formula	space group	system	theory	remark	ionisation energy [eV]	observed
BiSbSe₃	-	2D sheet	HSEsol	doubtful	6.13	-
AlGa₃N₄	P3m1	(112̄0) surface, 6.3 Å film	AM05	-	5.78	-
alpha-cristobalite SiO₂	P4₃2₁2	(100) surface, 5.0 Å film	PBEsol	-	8.57	SiO2 (amorphous): ionisation energy = 9.4 eV
AlGa₂As₃	P3m1	(112̄0) surface, 10.0 Å film	WC	-	5.00	-